cubic ordered AlSb0.125As0.875 (F-43m), palladium interstitial defect (Pd_i), atomically ordered alloy
functional: DD-RSH-CAM
shortest Pd–As bond length, q = +1: 2.50 angstrom
shortest Pd–As bond length, q = 0: 2.56 angstrom